Calculations on VSCl in C2/m with r²SCAN+rVV10 yield an energy of formation of -1.45 eV per atom.
Calculations on CuRh$_{2}$O$_{6}$ in Pnnm with r²SCAN+U+rVV10 yield a volume of 10.1 Å³ per atom.
Calculations on CuBe$_{2}$GaSe$_{4}$ in I$\bar{4}$ with HSE06 yield a theoretical least direct gap of 2.49 eV.
Calculations on Hf$_{2}$NbFe in P$\bar{3}$m1 with r2SCAN yield an energy of formation of -0.04 eV per atom.
Calculations on NaSrP in P4/nmm with BEEF-vdW yield a density of 3.00 g/cm³ and an energy above competing phases of 23 meV/atom.
Calculations on FeGa2S5 in Pmn21 with r²SCAN+rVV10 yield an energy of formation of -0.56 eV per atom.
Calculations on MnZrSe$_{3}$ in P$\bar{1}$ with r²SCAN+rVV10 yield a largest atomic moment of 4.25 μB, a magnetisation of 0.00 T and a lead of parallel spins over the best other order of -30 meV per magnetic atom.
Calculations on Sr$_{2}$HgIn in Fm$\bar{3}$m with r²SCAN+rVV10 yield an energy of formation of -0.57 eV per atom.